Calculated properties

## isolated neutral Si–Re atom pair, lowest electronic state found, relative to the separated-atom limit
scalar-relativistic LDA results
remark: not checked against measurements
interaction energy at a separation of 0.6 Å: 809.7 eV
interaction energy at a separation of 0.7 Å: 475.8 eV
interaction energy at a separation of 0.8 Å: 292.7 eV

## OH⁻ attack in water that cleaves the Si–O bond of SiF3-OGe(OH)3 (a molecular model of SiGe oxide), 3 additional explicit H₂O, etchant at 1 mol L⁻¹, associative reaction path
PBE0-D3(BJ)/SMD//B3LYP-D4 results
remark: this method missed its lab check
ΔG(separated reactants → reactant complex) at 25 °C: -23.4 kJ/mol
relative Gibbs energy of TS1 (Si-O bond forming and H transfer, 25 °C, separated reactants taken as zero): -4.8 kJ/mol
relative free energy ΔG of the adduct IM1 at 25 °C (separated reactants taken as zero): -79.7 kJ/mol
ΔG_TS2 relative to the free reactants (Si-O bond forming, T = 25 °C): -39.7 kJ/mol
ΔG(separated reactants → adduct Int2) at 25 °C: -39.4 kJ/mol
G(TS3, 3 H transfers) − ΣG(isolated reactants) at 25 °C: -18.6 kJ/mol

## CO2(ads) on Mo5Si3(110) with Si termination
rev-vdW-DF2 results
vibrational zero-point energy change accompanying adsorption: 0 eV
net Bader charge of the adsorbate: -1.28 e
adsorption-induced work function shift Δφ for a surface area of 1.01 nm² per adsorbate: 0.47 eV
top harmonic vibrational frequency of the adsorbed species: 1734 1/cm

## platinum germanide (PtGe2) [#58], at the r2SCAN equilibrium geometry, lattice constants ordered c < a < b
r2SCAN + spin-orbit coupling + Boltzmann transport with a constant relaxation time results
remark: the same calculation in r2SCAN missed its lab check on Hall coefficients for a constant mean free path
weak-field ordinary Hall coefficient at 295 K with the magnetic field along the a axis: 9.62 ×10⁻¹⁰ m³/C
ordinary RH at 295 K (H ∥ b, low-field limit, negative if electron-like): 5.65 ×10⁻¹⁰ m³/C
ordinary part of the weak-field Hall coefficient at 295 K for H//c (RH < 0 if electron-like): 6.39 ×10⁻¹⁰ m³/C
direction-averaged initial slope dρ_H/dB of the ordinary Hall resistivity at 295 K (negative if electron-like): 7.22 ×10⁻¹⁰ m³/C

## atomic N adsorbed on fluorinated rutile SnO2(110), with 4.7 terminal F and 4.7 bridging F per nm², coverage of 0.78 nm⁻²
r2SCAN+rVV10 results
remark: at best metastable, as a reacted form is lower in r2SCAN+rVV10
surface deformation energy: 0.00 eV
interaction energy of the deformed adsorbate and surface: -0.11 eV
ΔEc,nl on adsorption (nonlocal dispersion term): -0.07 eV
change in vibrational zero-point energy (ZPE) due to adsorption: 0.01 eV

## gaseous NbF2Cl2⁺, singlet, cation of: dichlorodifluoroniobium
ωB97X-D3(BJ) results
Hirshfeld charge of the niobium atom: 1.15 e
q_Hirshfeld per F atom: -0.13 e
q_Hirshfeld per Cl atom: 0.06 e

## isolated neutral Kr–Ru atom pair, lowest-energy state found, classical scattering from the repulsive branch, Ru incident on Kr at rest, as a function of laboratory energy
scalar-relativistic r2SCAN results
remark: not checked against measurements
Sn(E = 221 eV): 512 eV Å²
Sn(E = 662 eV): 985 eV Å²
Sn(E = 2206 eV): 1800 eV Å²
Sn(E = 6618 eV): 2810 eV Å²

## the gas-phase reaction In(CH2SiMe3)Cl2 → InCl2 + CH2SiMe3
PBE0-D3(BJ) results
d(In-C) to the leaving ligand in the reactant: 2.124 Å
total Mayer-Wiberg bond order to the leaving ligand: 0.87
relaxed force constant of the bond that breaks: 200 N/m
atoms-in-molecules (AIM) charge on the leaving ligand in the reactant: -0.25 e
De (frozen fragment geometries): 302 kJ/mol

## molybdenum silicide (MoSi2) [#139], randomly distributed substitutional Ge on Si sites, 9% of Si sites, equivalent to 5.8 per 100 total lattice sites
PBEsol results
DOS at EF: 0.087 states/(eV atom)

## Br-transfer step from adsorbed SiBr2CH3 to the W(110) surface, SiBr2CH3* → SiBrCH3* + Br*
optB88-vdW//rev-vdW-DF2 results
remark: not checked against measurements
reaction energy at infinite separation of the adsorbed species: 1.81 eV

## adsorbed O2 on clean Cu2O(111), molecular adsorption, coverage 0.81 nm⁻²
ωB97M-V//r2SCAN+rVV10 results
remark: not checked against measurements
binding energy to the surface (negative if bound): 0.52 eV

## bixbyite In2O3 [#206], O-site P, total magnetic moment 1 μB for q = +2 and 0 μB for q = +1
HSE06 results
remark: it has rearranged away from the named sites; one charge is never the lowest (negative U); the host also self-traps holes; such barriers missed their lab check, and real ones can be far lower
hole capture barrier Eb (classical, CCD, initial charge state q = +1): 0.22 eV
Marcus activation energy for hole capture by the defect in charge state +1: 0.15 eV

## bare C54-TiSi2(001), inhibitor layer of (dimethylamino)trimethylsilane (bound by SiMe3(NMe2) → SiC3H9* + C2H6N*), 1.57 nm² cell
rev-vdW-DF2//r2SCAN+rVV10 results
remark: r2SCAN+rVV10 missed its lab check on layers' densities and losses; the slab has a lower form
ΔE_rxn per added molecule, 0 → 0.6 nm⁻²: -1.35 eV

## electron-impact ion-pair formation from gas-phase HfH3(SH) giving HfH2(SH)⁺ and H⁻
r2SCAN-D4//ωB97X-D3(BJ) results
remark: not checked against measurements
thermochemical onset at 0 K: 9.74 eV

## gaseous Co(O2CH), name: (formato)cobalt
binary-encounter-Bethe (BEB) theory on Hartree-Fock orbitals with an ωB97M-V threshold results
remark: not checked against measurements; Hartree-Fock's electronic state may differ from DFT's
electron-impact TICS at 50 eV: 6.39 Å²
electron-impact TICS at 70 eV: 7.06 Å²
electron-impact TICS at 100 eV: 7.25 Å²
electron-impact TICS at 200 eV: 6.41 Å²
electron-impact TICS at 500 eV: 4.21 Å²
electron-impact TICS at 1000 eV: 2.69 Å²

## gas-phase reaction SiCl2 → SiCl + Cl
PBE0-D3(BJ) results
reaction enthalpy at 298 K: 430.3 kJ/mol
ΔS at 298 K and 1 bar: 121 J/(mol K)

## the gas-phase ion-pair formation e⁻ + MgCl(SMe) → Mg(SMe)⁺ + Cl⁻ + e⁻
CCSD(T)//ωB97X-D3(BJ) results
remark: not checked against measurements
thermochemical onset at 0 K: 8.31 eV

## H-transfer step from adsorbed BHF2 to the Mo(321) surface, BHF2* → BF2* + H*
optB88-vdW//rev-vdW-DF2 results
remark: the same calculation in rev-vdW-DF2 missed its lab check
barrier height from the adsorbed reactant to the transition state: 0.21 eV
transition-state level on the energy profile, with the gas-phase reactant as zero: -0.94 eV

## isolated neutral C–W atom pair, lowest-energy electronic solution found, interaction potential in units of the bare nucleus–nucleus Coulomb energy
scalar-relativistic r2SCAN results
remark: not checked against measurements; lacks spin-orbit coupling, which matters here
screening function Φ(R = 0.8 Å): 0.0154
screening function Φ(R = 0.9 Å): 0.00984
screening function Φ(R = 1 Å): 0.00612
screening function Φ(R = 1.1 Å): 0.00356
screening function Φ(R = 1.2 Å): 0.00178
screening function Φ(R = 1.3 Å): 0.000521

## reaction SiN(C(CH3)(NCH3))(CH3)* → Me-amd* + Si* on Si-terminated MnP-type RhSi(011) (axes b < a < c), Me-amd: N,N'-dimethylacetamidinate
harmonic transition-state theory on optB88-vdW//rev-vdW-DF2 results
remark: the same calculation in rev-vdW-DF2 missed its lab check on barriers
log₁₀ of the forward rate constant kf (s⁻¹) at 200 °C: 3.7
log₁₀ of the forward rate constant kf (s⁻¹) at 300 °C: 5.2
log₁₀ of the forward rate constant kf (s⁻¹) at 400 °C: 6.2
log10 of the reverse rate constant in s⁻¹ at 300 °C, per site at unit coverages: 6.0

## gas-phase reaction GaPhCl2 → GaCl2 + Ph
CCSD(T)//PBE0-D3(BJ) results
remark: not checked against measurements
BDE at 298 K: 367.3 kJ/mol

## amorphous Al2O3 with 7.2 OH per nm², reaction [C3H4F3S]* + MoCl5 → Cl* + [C3H4F3S]MoCl4 at a full inhibitor layer of CF3C2H4SH (bound by CF3C2H4SH + OH* → C3H4SF3* + H2O; 2.7 per nm²), less one molecule per cell,, 1.11 nm² cell
HSE06-D3(BJ)//r2SCAN+rVV10 results
remark: not checked against measurements; one patch of a glass that a learned potential made; the slab has a lower form
ΔE, separated reactants → separated products: -0.67 eV

## Hf(CH3)2(ads) on HfSi(210) (Si-term., b < c < a)
optB88-vdW//rev-vdW-DF2 results
remark: the same calculation in rev-vdW-DF2 missed its lab check
formation energy, ΔE_form, using solid Hf, CH4 gas and H2 gas as references: 0.40 eV

## gas-phase reaction BCl3(CO) → BCl3 + CO
CCSD(T)//PBE0-D3(BJ) results
BDE at 298 K: -21.9 kJ/mol

## gas-phase reaction W(CO)5(PF3) → W(CO)5 + PF3
PBE0-D3(BJ) results
remark: this method missed its lab check
BDE at 298 K: 185.0 kJ/mol
reaction entropy change at 298 K, 1 bar: 153 J/(mol K)

## clean (100)-oriented TiN surface, tetrakis(dimethylamido)hafnium adsorbed, in-plane cell area 1.16 nm², pressure of the gas 10 Pa
transition-state theory on optB88-vdW//r2SCAN+rVV10 results
remark: not checked against measurements
log10 of the equilibrium fractional coverage of the molecular (non-dissociated) precursor state at 250 °C, ignoring its reactions: 0.0

## thermal ALD of NbSi2 on Si-terminated NbSi2(10-12) from NbBr5, then SiH4, then H2, doses: 10 Pa for 2 s then 100 Pa for 10 s then 100 Pa for 10 s, with 5 s purges
a mean-field microkinetic model on optB88-vdW//rev-vdW-DF2 (worse than guessing on published processes) results
remark: this model missed its lab check; some by-products' volatility is assumed; saturation is unsure, as dense layers rebuild the surface; near this end, the outcome rests on a by-product's vapour pressure, which is very unsure
highest temperature of the ALD window, scanned from 50 to 400 °C: 125 °C

## low-density amorphous InGaZnO4 (5.24 g/cm³), O atom (bonded to 1 In, 1 Ga and 2 Zn at 1.87 to 2.19 Å), undefected host, quenched structure no. 2
r²SCAN results
remark: such values missed their lab check; a learned potential made the glass
NQCC C_Q for ¹⁷O: -2.32 MHz
quadrupole asymmetry parameter η: 0.42

## Au [#225], fully relaxed (111)[11-2] shear deformation
r²SCAN results
ε⊥ (normal to the slip plane) at shear strain γ = 1.4%: 0.0 %
ε⊥ (normal to the slip plane) at shear strain γ = 3.5%: 0.0 %
ε⊥ (normal to the slip plane) at shear strain γ = 7%: 0.5 %
ε⊥ (normal to the slip plane) at shear strain γ = 8.8%: 0.8 %
ε⊥ (normal to the slip plane) at shear strain γ = 10.5%: 1.1 %
ε⊥ (normal to the slip plane) at shear strain γ = 14%: 1.8 %

## R-stacked 2L-WSe2 halfway along the sliding coordinate connecting the AbA BcB and AbA CaC states, site order bottom to top, uppercase = anion, symmetric double-gate doping, Tel = 300 K, fixed ions
LDA results
remark: not checked against measurements
change in electronic free energy on switching from AbA BcB stacking at a fixed doping of 3×10¹³ electrons per square centimetre: 18.41 meV per unit cell

## amorphous indium gallium zinc oxide with an atomic ratio of In:Ga:Zn = 3:1:2, O atom (bonded to 3 In and 1 Zn at 2.07 to 2.31 Å), undefected host, quenched structure no. 2
LAK on r2SCAN geometries results
remark: such values missed their lab check; a learned potential made the glass; the sign means little, as η is near 1
NQCC C_Q for ¹⁷O: -2.45 MHz

## t-Hf0.5Zr0.5O2 (space group P42/nmc) co-doped with 3.12% Gd and 3.12% Sc on cation sites plus 1.56% compensating V_O per O site, relaxed lattice parameters and positions (zero stress), one Hf15Zr15GdScO63 SQS, no configurational averaging
r²SCAN results
remark: the same calculation in r2SCAN+rVV10 missed its lab check; the tetragonal cell is distorted, and is tetragonal only on average; functionals disagree widely
⟨ε^S⟩, static relative permittivity: 36.2
smallest principal value of εr^S (static): 19.8
intermediate principal value of the clamped static dielectric tensor: 38.2
largest eigenvalue of the static dielectric tensor at fixed strain: 50.7